Simulation summary

Task: estimate the r²SCAN result for CaLaPt4Sn2 in P-6m2.
Answer: 5d-projected electron count per La site in the occupied bands 2.1, occupied La 5d band center relative to the Fermi level -2.85 eV, 4f-projected electron count per La site in the occupied bands 0.2, occupied La 4f band center relative to the Fermi level -2.33 eV, 5d-projected electron count per Pt site in the occupied bands 9.1 and occupied Pt 5d band center relative to the Fermi level -3.18 eV

Task: estimate the r²SCAN result for Mg₂ZnSn in No. 123.
Answer: 3d-projected electron count per Zn site in the occupied bands 10, occupied Zn 3d band center relative to the Fermi level -7.57 eV, 5s-projected electron count per Sn site in the occupied bands 1.8, occupied Sn 5s band center relative to the Fermi level -7.60 eV, 5p-projected electron count per Sn site in the occupied bands 4.1 and occupied Sn 5p band center relative to the Fermi level -2.97 eV

Q: What does r2SCAN+U give for Sr₂CrUO₆ in No. 14?
A: The 3d-projected electron count per Cr site in the occupied bands is 4.1, the DOS-weighted average of E − E_VBM over occupied Cr 3d states is -2.30 eV, the 6d-projected electron count per U site in the occupied bands is 1.7, the DOS-weighted average of E − E_VBM over occupied U 6d states is -4.03 eV, the 5f-projected electron count per U site in the occupied bands is 2.6 and the DOS-weighted average of E − E_VBM over occupied U 5f states is -1.65 eV.

Q: What does r²SCAN give for Ba₂RhPt₃Sb₄ in No. 115?
A: The 5s-projected electron count per Sb site in the occupied bands is 1.7, the occupied Sb 5s band center relative to the Fermi level is -9.87 eV, the 5p-projected electron count per Sb site in the occupied bands is 3.6 and the occupied Sb 5p band center relative to the Fermi level is -3.69 eV.